Simulation summary

| Formula | Space group | Method | Magnetic moment per atom [μB/atom] |
|---|---|---|---|
| Cd3HgTe4 | I-42m | r²SCAN+rVV10 | 0.00 |
| Ge2S2Se | Cc | r²SCAN+rVV10 | 0.00 |
| B32 CdLi | - | r²SCAN | 0.00 |
| CdSb2Sn2 | R-3m | r²SCAN+rVV10 | 0.00 |
| FeIr5 | Cmmm | r²SCAN | 0.00 |
| Cu2Ga3 | P-3m1 | r²SCAN | 0.00 |
| CsAlF4 (cesium tetrafluoroaluminate) | P-62m | r²SCAN | 0.00 |
| C5CoMg4Ni2 | P-1 | r²SCAN+rVV10 | 0.00 |
| Na4SiO4 (sodium orthosilicate) | P-1 | r²SCAN | 0.00 |
| GeInSe | R-3m | optB86b-vdW | 0.00 |
| Al2SnTe | I-42d | r²SCAN+rVV10 | 0.00 |
| tetragonal magnesium fluoride | - | r²SCAN | 0.00 |
| Ga2MgN4Si | Pmn21 | HSE06 | 0.00 |
| CaAu | Cmcm | r²SCAN+rVV10 | 0.00 |
| N4NaZr3 | R-3m | r²SCAN | 0.00 |
| Ca3Ga3TaSi2O14 | P321 | r²SCAN | 0.00 |